We ran r2SCAN on Al1 Co2 Si1 (space group Fm-3m) (no spin) and found that its density of electronic states g(E) within roughly 0.4 eV on either side of the Fermi level is 0.762 states/eV per atom and its relative energy (reference: run with ferromagnetic initial moments) is 160.1 meV per Co atom.

When Hf4CN3 (space group C2/c) (+4.5% shear strain between [010] and [100]) is calculated with LAK, the density of electronic states g(E) within roughly 0.4 eV on either side of the Fermi level is 0.248 states/eV per atom.

When Mg1 Pt9 Zr2 (space group P4/mmm) (on the lattice of MgTi2Pt9) is calculated with HSE06, the density of electronic states g(E) within roughly 0.4 eV on either side of the Fermi level is 0.393 states/eV per atom.

We ran r2SCAN+SOC on tetragonal pentatungsten trisilicide (at 6 GPa) and found that its density of electronic states g(E) within roughly 0.4 eV on either side of the Fermi level is 0.519 states/eV per atom.

When As1 Lu2 Te1 (space group P6_3/mmc) is calculated with HISS+SOC, the density of electronic states g(E) within roughly 0.4 eV on either side of the Fermi level is 0.331 states/eV per atom.

When GaBiS2 (space group C2/c) is calculated with BEEF-vdW, the density of electronic states g(E) within roughly 0.4 eV on either side of the Fermi level is 0.109 states/eV per atom.

When Au1 In2 (space group Pnma) (+0.8% biaxial strain in the (100) plane) is calculated with AM05, the density of electronic states g(E) within roughly 0.4 eV on either side of the Fermi level is 0.393 states/eV per atom.

When orthorhombic TiNiSi (space group Pnma) (+1.2% shear strain between [010] and [001]) is calculated with PBEsol, the density of electronic states g(E) within roughly 0.4 eV on either side of the Fermi level is 0.533 states/eV per atom, the strain energy Es is 0.706 meV/atom and the shearing stress is 1.472 GPa.

When ordered ZrPtSe2.5Te1.5 (space group P3m1) (+2.4% biaxial strain in the (0001) plane) is calculated with TASK, the density of electronic states g(E) within roughly 0.4 eV on either side of the Fermi level is 0.281 states/eV per atom.

When ZrCoGe (space group Pnma) (-2% uniaxial strain along [010]) is calculated with PBEsol, the density of electronic states g(E) within roughly 0.4 eV on either side of the Fermi level is 0.719 states/eV per atom, the strain energy Es is 3.447 meV/atom and the uniaxial tensile stress (negative in compression) is -3.664 GPa.

We ran LDA on Cu4 Sb5 Y2 (space group I4/mmm) and found that its density of electronic states g(E) within roughly 0.4 eV on either side of the Fermi level is 0.302 states/eV per atom.

When Mo3VS8 (space group P-6m2) (-0.75% biaxial strain in the (0001) plane) is calculated with vdW-DF2, the density of electronic states g(E) within roughly 0.4 eV on either side of the Fermi level is 0.136 states/eV per atom, the spin polarisation in the vicinity of the Fermi level is -37.42 %, the highest spin moment of any atom is 1.056 Bohr magnetons, the strain energy Es is 1.520 meV/atom and the mean in-plane stress (negative in compression) is -1.642 GPa.